Compound & Symmetry & Case & Theory & Remark & Result & measured \\
\hline
WMoCo2 & P4/mmm, No. 123 & - & HSE & - & density of electronic states g(E) within roughly 0.2 eV on either side of the Fermi level 0.318 states/eV per atom; Fermi velocity averaged over the Fermi surface 10.14 10⁵ m/s & - \\
Hf6CoSe2 & P-62m & +1.6% uniaxial strain along [1-100] & r2SCAN+rVV10 & - & volume per atom 19 A^3/atom & - \\
Mg2CdZn4O7 & R3m, No. 160 & under uniaxial strain of -3% in the [0001] direction & MACE-MPA-0 (machine-learned potential) & - & strain energy per atom 6.315 meV atom⁻¹; uniaxial stress (tension positive) -5.091 GPa & - \\
Nb4WMo3 & I4/mmm & I4/mmm order with 42% unlike pairs & GGA-PBEsol & - & ΔH_f -0.1 eV per atom & - \\
C6H3F5O3Se & P-1, No. 2 & at 1 gigapascals & rVV10 & - & lowest zone-centre optic mode frequency (negative when imaginary) 21.04 cm⁻¹ & - \\
AsTe & Fm-3m, No. 225 & +1% axial strain along [001] at fixed cross-section & OFR2 & - & calculated E_gap 0.0 eV & - \\
Be2Cd3SSe4 & I-4m2, No. 119 & ε_biax = +3% in the (001) plane & GGA-PBEsol & - & volume per atom 23 A^3/atom & - \\
scandium(III) oxide & C2/m, No. 12 & - & GGA-PBEsol & - & a 11.81 Å; b lattice parameter 3.143 Å; lattice parameter c 6.730 Å; density ρ 3.841 g/cm³; average nearest-neighbor distance 2.028 Å; β (conventional cell) 107.4 degrees & Sc2O3 (body-centred cubic, Ia-3): density = 3.864 g/cm³ \\
BaSc4O7 & Pmmn & - & SevenNet-l3i5 (machine-learned potential) & - & volume per atom 16 A^3/atom & - \\
MnNiCu5 & Cm, No. 8 & - & r²SCAN & not the ground state & ΔH_f 0.0 eV per atom & - \\
CsIH6 & R-3m, No. 166 & - & HSE06+BSE & - & median photon energy of the optical transitions 3.970 eV & - \\
Rh4NiCu5 & P3m1, No. 156 & - & GGA-PBEsol & - & ΔH_f 0.1 eV per atom & - \\